Compound & Case & Method & Remark & Rice-Wang change in the work of separation per solute atom (negative if embrittling) (solute left where the cleavage finds it) [eV] \\
\hline
Hf at a Σ17(530)[001] STGB of bcc Mo & 0.87 nm² per solute atom & GGA-PBEsol & only its sign in r2SCAN was checked against measurements & -0.08 \\